AlMe2Cl adsorbed on amorphous SiO2 with 2.1 OSiMe3 and 2.1 OH per nm², molecular adsorption, coverage 0.69 nm⁻²
functional: HSE06-D3//r2SCAN+rVV10
remark: not checked against measurements; distant slab atoms move, so it may depend on the cell's size; one small patch, and a learned potential made the glass; the surface is metastable, as it has a lower form
adsorption energy relative to ½ [AlMe2Cl]2: -0.69 eV